First-principles data

| crystal | functional | remark | thermodynamic energy threshold E_thr at 0 K [eV] |
|---|---|---|---|
| gas-phase dissociative ionization e⁻ + SiF2(NHMe) → SiF2 + NHMe⁺ (rearranged) + 2 e⁻ | B2GP-PLYP-D3(BJ)//ωB97X-D3(BJ) | not checked against measurements | 8.28 |